Calculated properties

Task: estimate the B3LYP-D4/C-PCM result for the second transition state in the aqueous oxidation of the Si-H bond of Si(NH2)3-H (a cluster model of hydrogen-rich nitride or polysilazane) by HO2⁻ (3 further explicit waters, etchant at 1 mol/L, multistep oxidation; at this point: H-O forms, Si-H breaks, O-O breaks and H transfer).
Answer: d(Si–H) for the bond to the leaving group 1.640 Å and imag. freq. (abs. value) 680 cm-1